Calculated properties

Compound & System & Functional & Remark & Bader charge of the reacting Sn atom at the transition state [e] & Bader charge of the reacting N atom at the transition state [e] \\
\hline
β-phase Ga$_2$O$_3$(010) surface after hydroxylation, with areal densities of 5.8 nm⁻² for terminal OH and 5.8 nm⁻² for bridging OH & reaction O-Sn(iPr)(NMe2)2* + H2O → O-Sn(iPr)(NMe2)(OH)* + HNMe2 (co-reactant's ligand exchange; following O-H* + Sn(iPr)(NMe2)3 → O-Sn(iPr)(NMe2)2* + HNMe2; the grafted Sn is bonded to one O and two OH of the surface), 1.37 nm² cell & r2SCAN+rVV10 & the reference surface relaxed to a lower form & 2.07 & -1.21 \\